KRhGa2 (P4/nmm) by HSE06 hybrid DFT => calculated energy gap 0.00 eV
LiHfSnP3 (P-3m1) by HSE06 hybrid DFT => calculated energy gap 0.00 eV
Ag3CuAl4Ge4S16 (P-4) by HSE06 hybrid DFT => calculated energy gap 3.27 eV
Ba3Ir4Zn4 (I-43m) by r2SCAN meta-GGA => calculated energy gap 0.00 eV